gas-phase reaction Se(tBu)Cl → SeCl + tBu
functional: PBE0-D3(BJ)
reactant Se-C distance to the leaving group: 1.979 Å
total WMBO to the leaving ligand: 0.91
relaxed force constant of the dissociating bond: 199 N/m
Σq_Bader over the atoms of the leaving ligand, reactant state: 0.04 e
vertical electronic dissociation energy (unrelaxed fragments): 285 kJ mol⁻¹

free pair of neutral palladium and cesium atoms, ΔE = E_pair − ΣE_atom, lowest electronic state identified
functional: scalar-relativistic CCSD(T)
remark: not checked against measurements
pair potential V(r) at r = 1.2 Å: 112.0 eV
pair potential V(r) at r = 1.3 Å: 70.86 eV
pair potential V(r) at r = 1.4 Å: 44.87 eV
pair potential V(r) at r = 1.5 Å: 28.19 eV
pair potential V(r) at r = 1.6 Å: 17.37 eV
pair potential V(r) at r = 1.8 Å: 5.761 eV

a-InGaZnO (In:Ga:Zn = 5:1:6), O atom (bonded to 1 In and 3 Zn; 2.57 Å from the defect) at interstitial H (charge -1; as H on metal; nearest metals Zn at 1.9 Å, In at 2.0 Å, In at 2.2 Å, Zn at 3.2 Å and Ga at 3.3 Å)
functional: HSE06 on r2SCAN geometries
remark: such values missed their lab check; a learned potential made the glass; usually not the lowest form at this charge
C_Q(¹⁷O): -2.87 MHz

the aqueous equilibrium [Ni(H2O)6]²⁺ + C2H3N3 ⇌ [Ni(C2H3N3)(H2O)5]²⁺ + H2O, ligand, in any protonation state: 1,2,3-triazole
functional: PBE0-D3(BJ)/SMD//B3LYP-D4 with no outer waters
remark: the same calculation in ωB97M-V/SMD missed its lab check; the method's mean absolute error on like measurements is 8.8 log units; a structure keeps a stray imaginary mode
log stability constant (log₁₀ K) at 25 °C: 2.8

first transition state in the aqueous cleavage of the Si-O bond of Si(OH)2-O in the ring Si(OH)2O(Si(OH)2O) (a cluster model of strained SiO2) by HF with H3O⁺, 3 further explicit waters, etchant at 1 mol/L, its parts already together, associative path; at this point: Si-F forms and 2 H transfers
functional: ωB97M-V/SMD//B3LYP-D4
Wiberg bond order (WBO) of the silicon–oxygen bond to the leaving group: 0.65
intrinsic atomic orbital (IAO) charge on the Si center: 1.93 e
leaving-oxygen IAO charge: -1.03 e
bond order (Wiberg) of the nascent Si–F bond: 0.16

amorphous HfO2 with 6.7 OH per nm², reaction [C4H9O3P]H* + HfCl4 → [C4H9O3P]HfCl3* + HCl at a full inhibitor layer of butylphosphonic acid (bound by BuPO3H2 + OH* → PC4H10O3* + H2O; 3.3 per nm²), less one molecule per cell,, 1.19 nm² cell
functional: ωB97M-V//r2SCAN+rVV10
remark: not checked against measurements; one patch of a glass that a learned potential made; the reference layer relaxed to a lower form
transition-state energy relative to the separated reactants: -1.10 eV
ETS − EIS, with the adsorbed state as initial state (IS): 0.99 eV
adsorbed-product state energy with respect to the isolated reactants: -1.43 eV
E(separated products) − E(separated reactants): -1.26 eV

the aqueous equilibrium [Y(H2O)8]³⁺ + NO3⁻ ⇌ [Y(NO3)(H2O)7]²⁺ + H2O, ligand, in any protonation state: nitrate
functional: PBE0-D3(BJ)/SMD//B3LYP-D4 with no outer waters
remark: the same calculation in ωB97M-V/SMD missed its lab check; the method's mean absolute error on like measurements is 8.8 log units
log stability constant (log₁₀ K) at 25 °C: 0.8

W_3 on TiN(111) with the next N plane completely substituted by O, most favorable stacked or standing-up configuration
functional: r2SCAN+rVV10
remark: an idealized termination
d_min(W-W) in the cluster: 2.19 Å
shortest distance to a surface O atom: 1.99 Å
cluster net charge from Bader analysis: 1.79 e
net spin magnetisation of the cluster by Hirshfeld partitioning: 0.2 μ_B
cluster adhesion energy referenced to the unrelaxed gas-phase cluster in its supported shape (positive means bound): 5.36 eV

Zn-Ti co-doped wurtzite GaN with 12.5% Zn and 12.5% Ti on the cation sites, zero pressure, one Ga36Zn6Ti6N48 SQS
functional: r2SCAN+rVV10
average Born dynamical charge of Ga transverse to the c axis: 2.72 e
mean BEC of Ga along c: 2.84 e
average Born dynamical charge of Ti transverse to the c axis: 3.52 e
mean BEC of Ti along c: 3.94 e
average Born dynamical charge of Zn transverse to the c axis: 1.91 e
mean BEC of Zn along c: 2.11 e

tetragonal In (I4/mmm), brittle cleavage parallel to the (101) crystallographic plane, body-centred tetragonal structure, cut between atomic planes 2.72 Å apart
functional: PBEsol on rescaled r2SCAN geometries
remark: not checked against measurements; in r2SCAN the structure is unstable, or nearly so, even before it's strained
ideal work of separation to form two surfaces relaxed with (1×1) periodicity: 0.849 J/m2
unrelaxed work of separation (both surfaces combined): 0.849 J/m2
ideal cleavage strength (rigid separation, estimated at the opening where the r2SCAN stress peaks): 5.33 GPa

In_Sn defect in a free-standing 1T-SnS2 monolayer
functional: rev-vdW-DF2
remark: not checked against measurements
E_f^0 referenced to solid indium and α-tin: 0.87 eV

hexagonal LaMgCu2 (P6_3/mmc), geometry optimized at the r²SCAN level
functional: HSE06
(ρ₀λ)_a, constant mean free path: 10.5 ×10⁻¹⁶ Ω m²
resistivity–mean free path product for transport along c, constant-λ approximation: 25.0 ×10⁻¹⁶ Ω m²
ρ×λ figure of merit (constant mean free path, from the isotropic average of the conductivity tensor): 13.0 ×10⁻¹⁶ Ω m²

tetragonal (P42/nmc) Hf0.5Zr0.5O2 with Ti on 6.25% of the cation sites, stress-free, one quasi-random Hf15Zr15Ti2O64 cell
functional: PBEsol
remark: not checked against measurements; the cell is held, and may deform if free
tr(ε∞)/3: 5.44

gas-phase ion-pair formation e⁻ + Et2S2 → CH3CHSSCH2CH3⁺ + H⁻ + e⁻, parent molecule: diethyl disulfide
functional: CCSD(T)//ωB97X-D3(BJ)
remark: not checked against measurements
0 K thermochemical limit for the reaction: 9.72 eV

the reaction Ta(N(CH3)2)4N* → Ta(N(CH3)2)4* + N* on N-terminated ε-TaN(10-11)
functional: harmonic transition-state theory on RPBE//rev-vdW-DF2
remark: the saddle has no imaginary mode on a rigid slab; the barrier may be too low, as DFT didn't follow the whole path
log10 of the forward rate constant in s⁻¹ at 200 °C: 0.1
log10 of the forward rate constant in s⁻¹ at 300 °C: 2.3
log10 of the forward rate constant in s⁻¹ at 400 °C: 3.9
log10 of the reverse rate constant in s⁻¹ at 300 °C, per site at unit coverages: 5.6

adsorbed NO on the (111) surface of iridium, slab area 1.03 × 10⁻¹⁴ cm² per cell
functional: rev-vdW-DF2
WF at 15.5 per nm²: 5.42 eV
average QTAIM (Bader) charge per adsorbate at 15.5 nm⁻²: -0.29 e

Si(100)-(2×1), with one H on each dimer atom, ethanol adsorbed, 1.18 nm² cell
functional: r2SCAN+rVV10
shortest O–Si distance between the molecule and the surface (O in the molecule, Si in the surface): 3.26 Å

clean W(110) surface, reaction [C4H10O3P]* + MoOCl4 → Cl* + [C4H10O3P]MoOCl3* at a full inhibitor layer of butylphosphonic acid (bound by BuPO3H2 → PC4H10O3* + ½ H2; 5.4 per nm²), less one molecule per cell,, 1.48 nm² of surface per supercell
functional: r2SCAN+rVV10
remark: not checked against measurements; the reference layer relaxed to a lower form
adsorbed-product state energy with respect to the isolated reactants: -2.32 eV

sapphire (Al2O3), carbon-carbon pair (C_Al–C_O), charge +3, C1 symmetry, local vibrational mode: the 3rd highest of 4, shared by the defect's C and C
functional: r2SCAN
remark: the structure may be metastable in r2SCAN
angle of the vibration direction to the c-axis for the defect's carbon atom with the greater distance to its nearest oxygen neighbor: 67 deg

CsCl-type RhAl containing a Σ17 (410)[001] symmetric tilt boundary
functional: PBEsol
remark: not checked against measurements
interfacial energy of the grain boundary: 1.499 J/m2

ε1-Cu3Ge, with b the longer of the a and b axes
functional: PBEsol + Boltzmann transport
remark: the same calculation in r2SCAN missed its lab check
phonon-limited electrical resistivity along a at 673 K: 14.2 μΩ·cm
phonon-limited electrical resistivity along b at 673 K: 17.2 μΩ·cm
ρc(673 K), phonon-limited: 21.8 μΩ·cm
phonon-limited electrical resistivity at 673 K, averaged over directions: 17.2 μΩ·cm

SF6 adsorbed on Ru(0001), with a quarter layer of O in hcp hollows (2×2), coverage 0.99 per nm², intact
functional: r2SCAN+rVV10
remark: at best metastable, as a reacted form is lower in r2SCAN+rVV10
deformation energy of the surface: 0.00 eV
deformation energy of the adsorbate: 0.02 eV
adsorbate-surface interaction energy E_int at the adsorbed geometry: -0.41 eV
change in nonlocal dispersion energy on adsorption: -0.30 eV

free pair of neutral titanium and rubidium atoms, state: lowest found, ratio: interaction energy / unscreened nuclear repulsion energy
functional: scalar-relativistic r2SCAN
remark: not checked against measurements; r2SCAN's free Ti atom has a configuration that isn't the lowest in CCSD(T)
screening function at r = 2.8 Å: -6.65e-05

orthorhombic Zr5Rh2In4 (Pbam), r2SCAN cell and atomic positions, with b > a > c
functional: LAK
(ρ₀λ)_a, constant mean free path: 84.1 ×10⁻¹⁶ Ω m²
b-axis ρ₀λ figure of merit in the constant-mean-free-path approximation: 179 ×10⁻¹⁶ Ω m²
resistivity–mean free path product for transport along c, constant-λ approximation: 15.0 ×10⁻¹⁶ Ω m²
ρ×λ figure of merit (constant mean free path, from the isotropic average of the conductivity tensor): 35.7 ×10⁻¹⁶ Ω m²

wurtzite AlN, oxygen interstitial, lowest-energy configuration for each charge state
functional: r2SCAN
remark: not checked against measurements
lowest principal elastic dipole moment at charge 0 (positive sign: defect expands the lattice): 7.1 eV
intermediate principal elastic dipole component, charge 0 (sign convention: positive = expansive): 11.9 eV
highest principal component of the elastic dipole tensor, P_max (charge state 0, positive for expansion of the host): 17.0 eV

Pca2₁ ZrO2 with Al on 3.12% and Ta on 3.12% of the cation sites, no applied stress, one quasirandom Zr30AlTaO64 supercell, single-domain homogeneous reversal, Pbcm-mediated, O crossing from one side of the cation planes to the other
functional: PBEsol
remark: the same calculation in r2SCAN+rVV10 missed its lab check; real films switch at far lower fields
Ec,int from the path's maximum slope, forward direction: 13.0 MV/cm
backward intrinsic coercive field (maximum-slope estimate from the switching path): 13.1 MV/cm

product complex in the Co(SiHCl2)(CO)3 + CH3CHCH2 silylation channel of the gas-phase Co(CH2CHCH2)(CO)3 + SiH2Cl2 reaction, calculated as a singlet
functional: ωB97X-D3(BJ)
r(H–C) for the bond made in the reaction: 1.10 Å
Mayer bond order of the H–C bond formed in the reaction: 0.96

Zn(C2H5)Cl* → Zn(C2H5)* + Cl* on Ni(111)
functional: harmonic transition-state theory on optB88-vdW//rev-vdW-DF2
remark: the same calculation in rev-vdW-DF2 missed its lab check on barriers; no saddle, as the path falls straight to the products; a reactant or product has no intact minimum
log10 of the reverse rate constant in s⁻¹ at 300 °C, per site at unit coverages: 9.7

Si(001) with an overlayer of SiO2 (model 2), Si atom (bonded to 3 O at 1.62 Å and 1 Si at 2.44 Å; 1.1 Å from the defect's centre; 2.3 Å into the amorphous SiO2 from the interface) at an O vacancy (charge 0; 1.4 Å into the amorphous SiO2 from the interface) in a stack
functional: HSE06 ΔSCF
remark: atoms' shifts narrowly missed their lab check; one small model of the interface; the frozen core made Si's shifts 12% too large in test molecules
EB(Si 2p, with defect) − EB(Si 2p, same atom without defect): -0.88 eV

gas-phase reaction GeCl3I → GeCl2I + Cl
functional: r2SCAN-D4//PBE0-D3(BJ)
bond dissociation enthalpy, ΔH_298: 346.7 kJ mol⁻¹

an isolated pair of neutral Ir and Tl atoms, lowest electronic state found, relative to the separate atoms
functional: scalar-relativistic LDA
remark: not checked against measurements; lacks spin-orbit coupling, which matters here
pair potential V(r) at r = 1.2 Å: 145.1 eV
pair potential V(r) at r = 1.3 Å: 92.79 eV
pair potential V(r) at r = 1.4 Å: 58.88 eV
pair potential V(r) at r = 1.5 Å: 36.81 eV
pair potential V(r) at r = 1.6 Å: 22.43 eV
pair potential V(r) at r = 1.8 Å: 7.073 eV

zinc blende InP, phosphorus self-interstitial, lowest-energy configuration for each charge state
functional: HSE06
defect level E(+1/0) − Ev, hydrostatic strain with ΔV/V₀ = -1.5%: 1.005 eV
defect level E(+1/0) − Ev, hydrostatic strain with ΔV/V₀ = +1.5%: 0.998 eV
(+1/0) charge transition level above the VBM at -1% strain under uniaxial stress along [110], most favorable defect orientation: 1.000 eV
(+1/0) charge transition level above the VBM at +1% strain under uniaxial stress along [110], most favorable defect orientation: 0.970 eV